Computed values

## bismuth selenobromide (P63mc, no. 186), 2D form, 1 monolayer
PET-MAD-S 1.6+D3(BJ) (machine-learned potential) results
cleavage energy E_cl: 0.3 J m-2

## copper(III) fluoride (C2/m, no. 12), 2D form, 1 monolayer
SevenNet-0+D3(BJ) (machine-learned potential) results
cleavage energy E_cl: 0.1 J m-2

## Ca2In2S5 (P-3m1, no. 164), 2D form, 2L
HSE06+D3 results
cleavage energy E_cl: 0.2 J m-2

## GeSeTe (C2/m, no. 12), 2D form, 1 monolayer
rVV10 results
cleavage energy E_cl: 0.4 J m-2